Simulation summary

formula, symmetry, functional, mean distance between the silver site and the 12 closest atoms [angstrom]
Ag3AuZn, C2/c, r2SCAN meta-GGA, 2.872
PdAgCu3, C2/c, r2SCAN meta-GGA, 2.680
Co4Ag3Al, Cm, DFT (PBEsol), 2.775
AgPd7Al8, Cm, r2SCAN meta-GGA, 2.848